First-principles data

* K24Ag7MgF48 (P-1): r2SCAN density 3.33 g/cc, energy above the convex hull of competing phases 1 meV/atom, atomisation energy per atom 3.49 eV atom⁻¹, D(E_F) 0.25 per eV per atom
* Sc4ZrO (C2/c): r2SCAN density 3.99 g/cc, energy above the convex hull of competing phases 25 meV/atom, atomisation energy per atom 5.16 eV atom⁻¹, D(E_F) 0.92 per eV per atom
* Cu7Ge (Fm-3m): PBEsol density 9.16 g/cc, energy above the convex hull of competing phases 3 meV/atom, D(E_F) 0.26 per eV per atom
* AgCdInS3 (Cm): r2SCAN density 4.79 g/cc, energy above the convex hull of competing phases 16 meV/atom, atomisation energy per atom 3.16 eV atom⁻¹
* Hf7OsO16 (Fm-3m): r2SCAN0 calculated band gap 4.55 eV
* 2H-WSe2 (P63/mmc), neutral V_W: r2SCAN+rVV10 M_tot(with vacancy) − M_tot(pristine) 0.00 Bohr magnetons
* LiAg4In3 (P-1): r2SCAN calculated band gap 0.00 eV
* Sc4Hf3O12 (P-1), Cu_i: the study of a defect (r2SCAN, against HSE06's band edges) defect formation energy for a midgap Fermi level, minimized over the allowed atomic chemical potentials 2.73 eV, midgap interstitial formation energy E_form relative to the elemental phase 2.73 eV